First-principles data

bare (111)-oriented copper surface, surface Cu atom (bonded to 9 Cu, and to Si of the adsorbate; level with the adsorbate-free surface's top heavy atom; Cu-Cu 2.49 to 2.59 Å, Cu-adsorbate Si 2.36 Å; one of 2 alike) beside reacted Si2H6 (split into 2 × SiH3 (on Cu)), 1.14 nm⁻² coverage by RPBE ΔSCF on r²SCAN+rVV10 geometries (remark: its lab check passed, but had no case like this; other products may be lower) -> core-level Cu 2p3/2 binding energy (from the Fermi level, calibrated to one measured line) 932.98 eV, core-level Cu 2p3/2 binding-energy shift (relative to the substrate's own line) 0.17 eV